compound & symmetry & case & functional & remark & result \\
\hline
bare Ru(0001) & - & band of the rock of CH3 bonded to three Ru (the lower in wavenumber of 2 such; one mode per cell) at the reacting site after the step SiMe3* → SiMe2* + Me* (earlier: SiMe3(NMe2) dissociates at its bond to NMe2), 1.0 nm² cell & r²SCAN+rVV10 & not checked against measurements; the product may have lower forms & infrared intensity (per cell, field normal to the surface) 0.0 km/mol \\
W(110) slab with a p(2×1) array of O adatoms in threefold-coordinated hollows (½ monolayer) & - & Cl atom (in Cl3Hf; bonded to Hf) of the adsorbed product of the step HfCl4 → HfCl3* + Cl*, adsorbed at an areal density of 0.88/nm² & r²SCAN ΔSCF on r²SCAN+rVV10 geometries & its lab check passed, but had no case like this; the product may have lower forms & core-level Cl 2p3/2 binding energy (from the Fermi level, calibrated to one measured line) 199.07 eV \\
amorphous GaZnO_x (Ga/Zn = 5/1) & - & O atom (neighbours Ga at 1.80 Å (which has 4 O), Ga at 1.81 Å (4 O); 3.35 Å from the defect) at an O vacancy (charge 0; the missing O was bonded to 3 Ga; nearest metals Ga at 1.5 Å, Ga at 1.7 Å, Ga at 2.4 Å, Ga at 3.1 Å and Ga at 3.4 Å) & HSE06 ΔSCF on r²SCAN geometries & not checked against measurements; a learned potential made the glass & core-level O 1s binding-energy shift (relative to its element's mean in the defect-free film) -0.85 eV \\
zinc-blende ZnS & F-43m & P on S's site, net spin 0 μB at charge +3 and 1 μB at charge +2 & DFT-r2SCAN & it has rearranged away from the named sites; one charge is never the lowest (negative U); one vibration describes it poorly; one charge would lose its carrier to a band; from an extrapolated curve; such values missed their lab check & Huang Rhys factor (charge +3, from the geometry of charge +2) 42 \\
the transition state of the gas-phase protolysis Ru(CH3)Cp(CO)2 + HI → Ru(CH3)I(CO)2 + CpH & - & singlet path & ωB97X-D3(BJ) & - & magnitude of the imaginary frequency 406 cm-1; total Hirshfeld charge on the first reactant's atoms 0.51 e \\
Si(100)-(2×1), with one F on each dimer atom & - & etch step (*Si)2(*SiF)SnF + F2(g) → (*Si)2SnF2 + *SiF2 (F2 breaking the Sn-Si dimer bond; Sn in place of the reacting Si atom), 1.18 nm² cell & HSE06-D3(BJ)//r²SCAN+rVV10 & its k-points omit Γ, so the gap may be too wide & computed gap of the thin slab with its surface states (before the step) 1.84 eV; highest occupied level of the slab (before the step, relative to vacuum) -7.20 eV; lowest unoccupied level of the slab (before the step, relative to vacuum) -5.36 eV; computed gap of the thin slab with its surface states (after the step, with any gaseous product gone) 1.85 eV; highest occupied level of the slab (after the step, with any gaseous product gone, relative to vacuum) -7.29 eV; lowest unoccupied level of the slab (after the step, with any gaseous product gone, relative to vacuum) -5.44 eV \\
aminated monoclinic HfO$_{2}$(001) with 3.8 bridging NH$_{2}$ and 3.8 bridging OH per nm² & - & band of the bend of OH bonded to three Hf (the higher in wavenumber of 2 such; one mode per cell) at the reacting site after the step N-H* + HfCl4 → N-HfCl3* + HCl, 1.1 nm² supercell & rev-vdW-DF2 & not checked against measurements; the product may have lower forms & infrared intensity (per cell, field normal to the surface) 0.7 km/mol \\
aqueous [Cu(C5H8NO2)(H2O)4]⁺ & - & octahedral, doublet, ligand bound by 1 amine N and 1 carboxyl O; ligand, in any protonation state: L-prolinate & ωB97M-V/SMD//B3LYP-D4 with no outer waters & - & intrinsic atomic orbital charge on Cu 1.39 e; intrinsic atomic orbital charge on the L-prolinate ligand -0.65 e; mean intrinsic atomic orbital charge per water ligand 0.06 e; intrinsic atomic orbital charge on the most positive H 0.437 e; spin population on Cu 0.73 \\
H/Ge(111) at 1 ML coverage (one H atop each surface Ge) & - & band of the antisymmetric C-H stretch of CH3 bonded to N (the lower in wavenumber of 2 such; 9 modes per cell) at the reacting site after the step Ge-H* + Hf(NMe2)4 → Ge-Hf(NMe2)3* + HNMe2, 1.2 nm² supercell & r²SCAN+rVV10 & the product may have lower forms & harmonic wavenumber (intensity-weighted mean) 2995 cm-1; anharmonic wavenumber (Morse estimate) 2866 cm-1; harmonic wavenumber with D in place of H 2219 cm-1 \\
a-InGaZnO (In:Ga:Zn = 2:3:1) & - & Zn atom (neighbours O at 1.96, 1.99, 2.04 and 2.18 Å; nearest metal Ga at 2.85 Å; 5.02 Å from the defect) at an O vacancy (charge +1; the missing O was bonded to 1 In and 2 Ga; nearest metals In at 1.4 Å, Ga at 2.0 Å, Ga at 2.4 Å, In at 3.3 Å and Zn at 3.5 Å) & DFT-r2SCAN & a learned potential made the glass; this form is never the stable one in HSE06 & net s spin on the atom (in its PAW sphere) 0.002 electrons; net p spin on the atom (in its PAW sphere) 0.001 electrons; net d spin on the atom (in its PAW sphere) 0.001 electrons \\
CH$_{3}$OH on (131)-oriented C54 TiSi$_{2}$ with a mixed Si/Ti terminating layer (crystal axes chosen so that a < b < c) & - & - & RPBE//rev-vdW-DF2 & the same calculation in rev-vdW-DF2 missed its lab check & adsorption energy (negative if bound) -0.77 eV; formation energy (against CH4(g), H2O(g) and H2(g)) 0.51 eV \\
the reaction CH3CH(CH3)OH* → CH3CH(CH2)OH* + H* on Mo(110) precovered with 10.7 CO per nm² & - & 1.12 nm² cell & harmonic transition-state theory on optB88-vdW//rev-vdW-DF2 & the same calculation in rev-vdW-DF2 missed its lab check on clean surfaces' barriers; may be too fast, as any rise to the separated fragments isn't counted & log10 of the forward rate constant in s⁻¹ (200 °C) -1.7; log10 of the forward rate constant in s⁻¹ (300 °C) 0.3; log10 of the forward rate constant in s⁻¹ (400 °C) 1.7; log10 of the reaction probability per collision from the gas (300 °C, if the layer doesn't block it) -12.6 \\
F_i point defect near the interface of a-HfO$_{2}$ on a-InGaZn$_{4}$O$_{7}$ & - & 4.6 Å into the amorphous HfO2 from interface 1, bonded to 2 Hf at charge +1, bonded to 3 Hf at charge -1, Fermi level at the VBM of amorphous InGaZn4O7, against F2 molecules & HISS & one site in one model; includes a wider rearrangement of the stack; not checked against measurements & formation energy (charge 0) -1.50 eV \\
gaseous SnMe(vinyl) & - & name: methyl(vinyl)tin & G0W0@ωB97X-D3(BJ)//ωB97X-D3(BJ) & not checked against measurements & binding energy of occupied level 2 (counted from the highest, with levels of like energy grouped) 9.9 eV; binding energy of occupied level 3 (counted from the highest, with levels of like energy grouped) 10.2 eV; binding energy of occupied level 4 (counted from the highest, with levels of like energy grouped) 13.4 eV; binding energy of occupied level 5 (counted from the highest, with levels of like energy grouped) 13.8 eV; binding energy of occupied level 6 (counted from the highest, with levels of like energy grouped) 14.6 eV; binding energy of occupied level 7 (counted from the highest, with levels of like energy grouped) 15.8 eV \\
an extra Ga atom in amorphous LaAlO3 & - & charge 0, mean over cells' lowest sites & DFT-r2SCAN & a learned potential made the glass; charge or spin leaves the guest in some cells & Bader charge of Ga 0.48 e; net spin moment 1 μB \\
Ti2N & P42/mnm & interstitial Br, most stable site, Br taken from HBr with release of H2 & r²SCAN+rVV10 on rescaled r²SCAN geometries & not checked against measurements & solution energy (without zero-point energy) 4.18 eV; solution energy (with zero-point energy from r2SCAN) 4.20 eV \\